Calculated properties

| formula | space group | case | functional | result |
|---|---|---|---|---|
| FeLi2P4O12 | Pnna | element: Li | HSE06 | average binding energy per Li atom 4.87 eV; average voltage for full Li extraction 4.87 V; relative volume increase over the lattice with all lithium extracted 6.0 %; decomposition energy after full lithium extraction (negative if stable) 104 meV/atom; calculated band gap after complete Li removal 1.51 eV |
| Li4Co2(PO4)F5 | Cmc21 | element: Li | r2SCAN+U | average binding energy per Li atom 5.30 eV; average voltage for full Li extraction 5.30 V; relative volume increase over the lattice with all lithium extracted 14.3 %; decomposition energy after full lithium extraction (negative if stable) 336 meV/atom; theoretical specific energy as a cathode material for lithium batteries 1692 Wh/kg |
| Mn20Li7O40 | Cm | element: Li | r2SCAN+U | average binding energy per Li atom 4.30 eV; average voltage for full Li extraction 4.30 V; relative volume increase over the lattice with all lithium extracted 5.2 %; decomposition energy after full lithium extraction (negative if stable) 119 meV/atom |